Simulation summary

Formula	Case	Functional	Remark	⁸⁹Y Fermi contact coupling a_iso [MHz]	Anisotropic ⁸⁹Y hyperfine parameter b (A∥ = a + 2b) [MHz]
cubic Y2O3	defect pair of Al on the Y site and Al on the Y site, charge +1, spin 1/2, on the Y site with 6 O at a mean 2.28 Å and the Y site with 6 O at a mean 2.28 Å, about C1 symmetry, nucleus: Y with 6 O at 2.22 to 2.38 Å, 4.68 Å from the atom with the most spin	hybrid DFT (HSE06)	a lower, rearranged state exists; the isotropic part lacks core polarization	-1.79	-0.83